DFT results

Crystal; Space group; System; Functional; Remark; Result
Co3IrRu3Ta; P-4m2, No. 115; point defect V_Ir^×, 32-atom supercell, elemental reference states; PET-OMat-S (machine-learned potential); -; formation enthalpy 2.36 eV
BrClCu2I4; Pm, No. 6; -; evGW0@r²SCAN; -; computed band gap 1.35 eV
Ge5Si3C2; Imm2; -; OFR2; doubtful: it includes the strain energy of another functional's geometry; ΔE_f 0.35 eV per atom
(001)-oriented Cs4O4Ru surface; I4/m, No. 87; 11.8 Å slab; BEEF-vdW; "not the ground state; doubtful: the result may have an error that comes from the set-up or the analysis"; EA 1.82 eV